DFT results

| crystal | symmetry | case | method | remark | result |
|---|---|---|---|---|---|
| zircon (ZrSiO4) | - | (Al_Si–N_O) defect complex | r2SCAN | the host may rearrange around Al_Si–N_O(+2) | transition level above valence band (+3/+2) 1.21 eV; transition level above valence band (+2/-1) 1.38 eV |
| Ag3SbS4 | No. 121 | point defect V_Ag, site 2a at 0 0 0 | HSE06 | - | transition level above valence band (0/-1) 0.08 eV; transition level below conduction band (0/-1) 1.08 eV |
| BaGaAlTe4 | No. 125 | vanadium at the Ga position | r²SCAN+rVV10 with HSE06 band edges | - | transition level above valence band (+1/0) 0.35 eV; transition level below conduction band (+1/0) 1.31 eV |
| GaAlP2 | No. 115 | point defect Si_Al | r²SCAN with HSE06 band edges | - | transition level above valence band (+1/0) 2.22 eV; transition level below conduction band (+1/0) 0.06 eV |
| Cd(CH4N2S)2(SCN)2·2H2O | P-1 | N vacancy | DD-RSH-CAM | - | transition level above valence band (+1/0) 3.46 eV; transition level below conduction band (+1/0) 3.01 eV; transition level above valence band (0/-1) 3.76 eV; transition level below conduction band (0/-1) 2.71 eV; transition level above valence band (-1/-2) 4.38 eV; transition level below conduction band (-1/-2) 2.08 eV |
| SrWO4 | P4/nbm | O vacancy | r²SCAN with HSE06 band edges | - | transition level above valence band (+2/+1) 2.83 eV; transition level below conduction band (+2/+1) 2.50 eV; transition level above valence band (+1/0) 3.56 eV; transition level below conduction band (+1/0) 1.77 eV; transition level above valence band (0/-1) 5.19 eV; transition level below conduction band (0/-1) 0.15 eV |
| ZnTe | No. 216 | (V_Zn–V_Zn) defect complex | r2SCAN | v_Zn–v_Zn can rearrange into a lower defect | transition level above valence band (-2/-3) 0.71 eV; transition level above valence band (-3/-4) 1.45 eV |
| Tl3Cu3Ta2S8 | C2 | N on S's site, site 4c at 0.17 1.0 0.93 | DD-RSH-CAM | further charges may be stable | transition level above valence band (0/-1) 1.28 eV; transition level below conduction band (0/-1) 1.82 eV |
| Li3BO3 | P21/c | Si on B's site | DD-RSH-CAM | - | transition level above valence band (+1/-1) 6.99 eV; transition level below conduction band (+1/-1) 3.02 eV |
| hawleyite (CdS) | - | point defect S_i | HSE06 | further charges may be stable | transition level above valence band (+2/+1) 0.41 eV; transition level below conduction band (+2/+1) 1.70 eV; transition level above valence band (+1/0) 0.68 eV; transition level below conduction band (+1/0) 1.43 eV |
| Mg5CdS6 | No. 12 | point defect Cd_S, site 4i at 0.24 0 0.76 | DD-RSH-CAM | further charges may be stable | transition level above valence band (+2/+1) 2.78 eV; transition level below conduction band (+2/+1) 0.90 eV; transition level above valence band (+1/0) 3.01 eV; transition level below conduction band (+1/0) 0.68 eV; transition level above valence band (0/-1) 3.29 eV; transition level below conduction band (0/-1) 0.40 eV |
| monoclinic HfO2 | - | (W_Hf–Zr_Hf) defect complex | HSE06 | - | transition level above valence band (+2/+1) 2.80 eV; transition level below conduction band (+2/+1) 2.89 eV; transition level above valence band (+1/0) 3.46 eV; transition level below conduction band (+1/0) 2.22 eV; transition level above valence band (0/-1) 5.21 eV; transition level below conduction band (0/-1) 0.48 eV |